First-principles data

Q: What does r²SCAN+rVV10 give for K4Sc3PaTe8 (R-3m)?
A: The formation energy from the elements is -1.39 eV/atom.

Task: estimate the r²SCAN+U result for Fr2PuF6 (P-3m1).
Answer: formation energy from the elements -3.51 eV/atom

Q: What does DFT (r2SCAN) give for RhCo2W (Cmcm, no. 63)?
A: The formation energy from the elements is -0.04 eV/atom.

Task: estimate the r²SCAN+rVV10 result for C14H10F6N2 (P-1, no. 2).
Answer: formation energy from the elements -0.36 eV/atom

Q: What does DFT (r2SCAN) give for NpScAg2O6 (P2_1/c, no. 14)?
A: The formation energy from the elements is -2.19 eV/atom.

Q: What does DFT (r2SCAN) give for Cr2B (Fddd, no. 70)?
A: The formation energy from the elements is -0.22 eV/atom.

Task: estimate the DFT (r2SCAN) result for Ni8Sc2P (Amm2, no. 38).
Answer: formation energy from the elements -0.47 eV/atom

Task: estimate the DFT (r2SCAN) result for Zr2CrIn2S6 (C2/m, no. 12).
Answer: formation energy from the elements -1.23 eV/atom